Calculated properties

crystal & space group & system & functional & remark & result & experimental value \\
\hline
β-Ga2O3 & - & -1% uniaxial strain along [010] & PET-MAD-S 1.6 (machine-learned potential) & - & direction-averaged lattice contribution to the thermal conductivity at 300 K 18.66 W/m-K; κl,avg (300 K, no isotope scattering) 18.86 W/m-K & unstrained Ga2O3 (β, C2/m): thermal conductivity 21 W/(m K) \\
tetragonal VCuAu2 & I-4m2 & - & MACE-MPA-0 (machine-learned potential) & not the ground state; without LO-TO splitting & maximum zone-center phonon frequency (no LO-TO splitting) 173 1/cm & - \\
Ta3NbN4O4 & Cm & - & HSE06 hybrid DFT & doubtful: it includes the strain energy of another functional's geometry & mixing energy relative to TaNO and NbNO in the C2/m structure 4.766 meV/atom & - \\
trigonal ScCuSe2 & P-3m1 & - & HSE06 hybrid DFT & - & calculated direct gap Eg,dir 1.736 eV & - \\
Li3AgBr3I & Cm & - & optB88-vdW & - & calculated Eg 3.25 eV & - \\
rhombohedral In2Al2As3Sb & R3m & +2% uniaxial strain along [1-100] & optB86b-vdW & - & calculated Eg 0.00 eV & - \\
cubic Cd3GeN & Pm-3m & - & HSE06 hybrid DFT & without LO-TO splitting & maximum zone-center phonon frequency (no LO-TO splitting) 381 1/cm & - \\
tetragonal NiCuAl2 & P4/mmm & - & RPA@r2SCAN & - & formation enthalpy -0.41 eV per atom & - \\
TaZnAl & P4/nmm & - & DFT (PBEsol) & - & volume per atom 16.2 Å³ per atom & - \\
tetragonal CaRuO4 & I4_1/a & -0.5% biaxial strain in the (001) plane & r2SCAN meta-GGA & - & volume per atom 12.8 Å³ per atom & - \\
orthorhombic TaWMo & Amm2 & - & EAM (force field) & - & volume per atom 16.4 Å³ per atom & - \\
monoclinic Rb2YScSe4 & P2/m & - & DFT-LDA & - & direction-averaged hole mass mh (harmonic mean) 0.391 mₑ & - \\